Compound, Space group, System, Theory, Remark, Result
C3F6, P-1, at p = 2 GPa, r²SCAN+D3(BJ), -, minimum optical phonon frequency ω_min at the Γ point (imaginary modes negative) 51.69 cm^-1
Ta3WSi2C6, P3m1, -, MACE-MPA-0 (machine-learned potential), -, minimum optical phonon frequency ω_min at the Γ point (imaginary modes negative) 35.28 cm^-1
BaZnGa2Ge, I-4m2, -, PET-MAD-S 1.6 (machine-learned potential), -, minimum optical phonon frequency ω_min at the Γ point (imaginary modes negative) 37.75 cm^-1
Ru5Ni3, Im-3m, -, GGA-PBEsol, -, minimum optical phonon frequency ω_min at the Γ point (imaginary modes negative) -200.9 cm^-1
HfTi7B4N4, Cm, -, PET-OMat-S (machine-learned potential), -, minimum optical phonon frequency ω_min at the Γ point (imaginary modes negative) 153.9 cm^-1
Mo15Co, Pm-3m, -, SevenNet-0 (machine-learned potential), -, minimum optical phonon frequency ω_min at the Γ point (imaginary modes negative) -67.23 cm^-1
BiCN2F, Cmcm, -, SevenNet-0 (machine-learned potential), -, minimum optical phonon frequency ω_min at the Γ point (imaginary modes negative) -49.03 cm^-1
ZrVCu2Pb4, P4mm, -, GGA-PBEsol, -, minimum optical phonon frequency ω_min at the Γ point (imaginary modes negative) 20.97 cm^-1
C46H26Br6N8O12, P-1, -, rVV10, -, minimum optical phonon frequency ω_min at the Γ point (imaginary modes negative) 21.30 cm^-1
Na2ScTiO4, P2/m, -, MACE-MPA-0 (machine-learned potential), -, minimum optical phonon frequency ω_min at the Γ point (imaginary modes negative) 154.6 cm^-1
Mg3HgS4, Pmm2, -, PET-OMat-S (machine-learned potential), -, minimum optical phonon frequency ω_min at the Γ point (imaginary modes negative) 40.39 cm^-1
CrNbCN, C2/m, -, MACE-MPA-0 (machine-learned potential), -, minimum optical phonon frequency ω_min at the Γ point (imaginary modes negative) -214.4 cm^-1
AgRuNi2C, P4/mmm, -, GGA-PBEsol, -, minimum optical phonon frequency ω_min at the Γ point (imaginary modes negative) 93.07 cm^-1
AgNi8CuSn2, P3m1, -, MACE-MPA-0 (machine-learned potential), -, minimum optical phonon frequency ω_min at the Γ point (imaginary modes negative) 43.62 cm^-1
Au9Li, Pmmm, -, GGA-PBEsol, -, minimum optical phonon frequency ω_min at the Γ point (imaginary modes negative) 22.08 cm^-1
GePb4C4Sn, I-4, -, PET-OMat-S (machine-learned potential), -, minimum optical phonon frequency ω_min at the Γ point (imaginary modes negative) 64.03 cm^-1
La2Ag3Au, Pmm2, -, SevenNet-0 (machine-learned potential), -, minimum optical phonon frequency ω_min at the Γ point (imaginary modes negative) 37.04 cm^-1
Sc2HfPd, P4/mmm, -, MACE-MPA-0 (machine-learned potential), -, minimum optical phonon frequency ω_min at the Γ point (imaginary modes negative) 86.90 cm^-1
La2ScAlO6, C2/m, -, GGA-PBEsol, -, minimum optical phonon frequency ω_min at the Γ point (imaginary modes negative) 83.88 cm^-1; mean electronic dielectric constant ε_∞ 4.993; long-wavelength index of refraction (isotropic average) 2.235
Au2AlBO4, I-4, -, SevenNet-l3i5 (machine-learned potential), -, minimum optical phonon frequency ω_min at the Γ point (imaginary modes negative) 39.04 cm^-1
SrCaSc4O8, Amm2, -, SevenNet-l3i5 (machine-learned potential), -, minimum optical phonon frequency ω_min at the Γ point (imaginary modes negative) 83.17 cm^-1
BaLaMn2S5, P4/mmm, -, MACE-MPA-0 (machine-learned potential), -, minimum optical phonon frequency ω_min at the Γ point (imaginary modes negative) -32.74 cm^-1
Sc2Bi4O9, C2/m, -, MACE-MPA-0 (machine-learned potential), -, minimum optical phonon frequency ω_min at the Γ point (imaginary modes negative) 35.64 cm^-1
Mo2RhPt, Cmmm, -, MACE-MPA-0 (machine-learned potential), -, minimum optical phonon frequency ω_min at the Γ point (imaginary modes negative) 50.56 cm^-1
C6H5ClN2, P-1, at p = 2 GPa, PET-OMat-S+D3(BJ) (machine-learned potential), -, minimum optical phonon frequency ω_min at the Γ point (imaginary modes negative) 19.42 cm^-1
Ti2Nb4Ni9, P-1, -, GGA-PBEsol, -, minimum optical phonon frequency ω_min at the Γ point (imaginary modes negative) 98.26 cm^-1
LuAlSi2, P-3m1, -, GGA-PBEsol, -, minimum optical phonon frequency ω_min at the Γ point (imaginary modes negative) 72.62 cm^-1
SnSi5, P2/c, -, GFN1-xTB (tight binding), -, minimum optical phonon frequency ω_min at the Γ point (imaginary modes negative) 65.15 cm^-1
RuNi3Al4, P4/mmm, -, GGA-PBEsol, -, minimum optical phonon frequency ω_min at the Γ point (imaginary modes negative) 156.1 cm^-1
MnAu3, I4/mmm, -, GGA-PBEsol, not the ground state, minimum optical phonon frequency ω_min at the Γ point (imaginary modes negative) 57.78 cm^-1
Sc2S2Se, R-3m, -, rev-vdW-DF2, -, minimum optical phonon frequency ω_min at the Γ point (imaginary modes negative) 84.12 cm^-1
Fe4Pt3Ni, Pmmm, -, EAM (force field), -, minimum optical phonon frequency ω_min at the Γ point (imaginary modes negative) 87.79 cm^-1